DFT results

Compound	System	Method	Remark	Lattice thermal conductivity at 300 K (1e21 defects/cm³) [W/(m K)]
3C-SiC	sodium on the silicon site (Na_Si), neutral, 3 unpaired electrons	HSE06 (partly with r²SCAN force constants) + T-matrix and Boltzmann transport	the same calculation in r2SCAN missed its lab check; leaves out scattering by the defect's spin or reorientation; may not be converged in the phonon mesh; the change in the bonds probably reaches beyond the atoms calculated; rough, as it's largely extrapolated to long waves; from a small supercell, whose images affect the defect strongly	84.2